Computed values

The reaction Si-CH3 + HCl → Si-Cl + CH4 of one molecule with one Si-CH3 bond in Si22C22O33H66 model of organosilicate glass (SiCOH) with a methyl-to-silicon ratio of 1 (scissile bond of 1.84 Å chosen to give a low-energy transition structure, attacked Si center bearing 3 O and 1 C, departing C bearing 3 H and 1 Si, angled 111°, 111° and 112° from that bond) was studied in r2SCAN on r2SCAN+rVV10 geometries (remark: the same calculation in r2SCAN+rVV10 missed its lab check on reaction energies; the glass is a bond-switching model), where its reaction energy (relative to the gas-phase molecule and pristine glass, by-product in the gas phase, negative if exothermic) equals -1.05 eV.